DFT results

WRu5Si4 (space group No. 123) by GGA-PBEsol => lowest q = 0 optical phonon frequency ν_opt (minus sign if imaginary) 47.04 cm⁻¹
BaCaAg2As2 (space group No. 164) by GGA-PBEsol => lowest q = 0 optical phonon frequency ν_opt (minus sign if imaginary) 29.42 cm⁻¹
Pb4SrTe5 (space group R-3m) by PET-MAD-S 1.6 (machine-learned potential) => lowest q = 0 optical phonon frequency ν_opt (minus sign if imaginary) 27.54 cm⁻¹
La2Ru3CoGa4 (space group No. 115) by PET-OMat-S (machine-learned potential) => lowest q = 0 optical phonon frequency ν_opt (minus sign if imaginary) 57.10 cm⁻¹
Ca2Ag2Bi2Se3S3 (space group Pm) by MACE-MPA-0 (machine-learned potential) => lowest q = 0 optical phonon frequency ν_opt (minus sign if imaginary) 20.19 cm⁻¹
C9H3F2NO2S (space group C2/c) by rVV10 => lowest q = 0 optical phonon frequency ν_opt (minus sign if imaginary) 23.24 cm⁻¹
MnRhTe (space group F-43m) by SevenNet-l3i5 (machine-learned potential) => lowest q = 0 optical phonon frequency ν_opt (minus sign if imaginary) 141.3 cm⁻¹
Sc5Co4Sn (space group No. 123) by r2SCAN meta-GGA (remark: doubtful: it relaxed to a cell whose proportions differ from the given one's by over 8%) => lowest q = 0 optical phonon frequency ν_opt (minus sign if imaginary) 61.54 cm⁻¹